{"compound": "amorphous Ge22Sb20Se10Te48", "method": "r²SCAN", "remark": "a learned potential made the glass", "static dielectric constant": 28.060}
{"compound": "amorphous Si0.71Sr0.29OxNy (N/(N+O) = 0.52)", "method": "r²SCAN", "remark": "a learned potential made the glass", "static dielectric constant": 9.257}
{"compound": "amorphous Si0.85Ca0.15O1.85", "method": "r²SCAN", "remark": "a learned potential made the glass", "static dielectric constant": 5.205}
{"compound": "amorphous Hf0.56Zr0.2La0.19Y0.05O1.88", "method": "r²SCAN", "remark": "a learned potential made the glass", "static dielectric constant": 21.666}
{"compound": "amorphous Ga10Se62Si28", "method": "r²SCAN", "remark": "a learned potential made the glass", "static dielectric constant": 7.501}
{"compound": "amorphous Ge48Se32Te20", "method": "r²SCAN", "remark": "a learned potential made the glass", "static dielectric constant": 24.279}
{"compound": "amorphous In41Si24Sn23Mg12 oxide", "method": "r²SCAN", "remark": "a learned potential made the glass", "static dielectric constant": 12.760}
{"compound": "amorphous Sn74In15Zn11 oxide", "method": "r²SCAN", "remark": "a learned potential made the glass", "static dielectric constant": 16.480}